Computed values

| formula | space group | case | method | remark | result |
|---|---|---|---|---|---|
| 3C-SiC | - | Fe_Si, total magnetic moment 4 μB for q = 0 and 5 μB for q = -1 | DD-r2SCAN + one-dimensional multiphonon theory with HSE06 coupling | from an extrapolated curve; other routes probably dominate; such values missed their lab check badly, and real capture can be far faster | direct multiphonon capture cross-section at 300 K (hole capture at charge -1) 3.2e-17 cm² |
| amorphous In-Ga oxide (In:Ga = 1:2) | - | O atom (neighbours Ga at 1.86 Å (which has 4 O), Ga at 1.87 Å (3 O), In at 2.27 Å (6 O); 2.2 Å from the defect) at an O vacancy (charge 0; the missing O was bonded to 1 In and 2 Ga; nearest metals Ga at 1.2 Å, In at 2.2 Å, Ga at 2.6 Å, Ga at 2.8 Å and Ga at 3.5 Å), 1 eV broadening, energy scale calibrated to ZnO's measured peak | r2SCAN with a full core hole | not checked against measurements; a learned potential made the glass | peak cross-section of the O K-edge absorption (1st of 3 peaks) 1.11 Mb; peak cross-section of the O K-edge absorption (2nd of 3 peaks) 0.97 Mb; peak cross-section of the O K-edge absorption (3rd of 3 peaks) 0.65 Mb |
| palladium cluster containing 4 atoms, supported on silver(111) | - | lowest in energy among the heaped or upright isomers | r2SCAN+rVV10 | - | shortest Pd-Pd distance within the cluster 2.59 Å; shortest distance to a surface Ag atom 2.67 Å; net Bader charge on the cluster -0.35 e; net Hirshfeld spin moment on the cluster 0.6 μB; adhesion energy against the free cluster frozen in this shape (positive if bound) 5.67 eV |
| pristine GaN(10-10) | - | O atom (bonded to C) of intact adsorbed CoCp(CO)2, adsorbate coverage of 1.01 per nm² | r2SCAN ΔSCF on r2SCAN+rVV10 geometries | its lab check passed, but had no case like this | core-level O 1s binding energy (from the vacuum level of the adsorbate-free surface, calibrated to one measured line) 538.30 eV |
| zircon (ZrSiO4) | - | Na_Zr | DD-RSH-CAM | - | distance from the Na atom to its nearest neighbour, O (charge +3) 2.13 Å; displacement of the Na atom from the lattice site (charge +3) 0.14 Å; distance from the Na atom to its nearest neighbour, O (charge +2) 2.00 Å; displacement of the Na atom from the lattice site (charge +2) 0.37 Å; distance from the Na atom to its nearest neighbour, O (charge +1) 2.14 Å; displacement of the Na atom from the lattice site (charge +1) 0.23 Å |
| zinc blende ZnSe | F-43m, No. 216 | Pb_Zn, total magnetic moment 1 μB for q = +1 and 0 μB for q = 0 | HISS | - | mass-weighted displacement ΔQ between the charge states (+1/0) 2.43 amu^½ Å; largest displacement of an atom between the charge states (+1/0) 0.11 Å |
| Si dangling-bond defect of the Si_2O≡Si type near the interface of Al2O3 on Si(001) | - | 0.6 Å into the Si from interface 2, the lower (001) face of Si against Al2O3, total charge 0, reaction: Si-H + H′2 → Si-H′ + HH′ | HISS | one path at one site in one model; the same calculation in HSE06 missed its lab check | energy of the initial state relative to the neutral passivated site alone and H2 in the gas 0.19 eV; energy of the transition state relative to the neutral passivated site alone and H2 in the gas 2.44 eV; energy of the final state relative to the neutral passivated site alone and H2 in the gas 0.18 eV |
| Bi_5 on unpassivated Si(100) p(2×2) (buckled-dimer reconstruction) | - | most stable structure located, not reacted with the substrate | DFT (PBEsol) | the same calculation in r2SCAN+rVV10 missed its lab check | binding energy per atom against isolated adatoms (positive if bound) 0.56 eV; energy to detach one atom as an isolated adatom 0.25 eV; binding energy per atom against free atoms (positive if bound) 3.44 eV; energy to split into adsorbed clusters of 3 and 2 atoms -0.71 eV |